{"compound": "MgCd3SSe3", "space_group": "Cm, monoclinic", "system": "(010) facet, 6.4 Å thin film", "method": "HSEsol", "E_vac − E_VBM [eV]": 6.52}
{"compound": "ZnSnSbBi", "space_group": "R3m", "method": "MACE-MPA-0 (machine-learned potential)", "formation energy [eV per atom]": 0.05}